Simulation summary

Crystal; Case; Functional; Remark; Result
GaAs; H–vacancy complex (H_i–V_Ga), charge -2, atom: As with 1 H at 1.51 Å and 3 Ga at 2.45 Å, 1.5 Å from the defect; HSE06 ΔSCF on r²SCAN geometries; "such values missed their lab check; one k-point can split like atoms by about 0.3 eV"; EB(As 3d) − EB(As 3d, perfect crystal) -0.10 eV
Al2O3 on As-terminated In0.5Ga0.5As(001); "As atom (bonded to 2 Al at 2.50 to 2.63 Å, 1 Ga at 2.63 Å and 1 In at 2.79 Å; 1.0 Å into the In0.5Ga0.5As from the interface) in a stack"; r²SCAN ΔSCF on HSE06 geometries; "atoms' shifts narrowly missed their lab check; one small model of the interface; the alloy is an ordered stand-in"; As 3d core-level shift with respect to the mean binding energy in the In0.5Ga0.5As interior -0.02 eV